Calculated properties

[r²SCAN] BiNbO4 in C2/c: shear modulus = 65.4 GPa, E = 164 GPa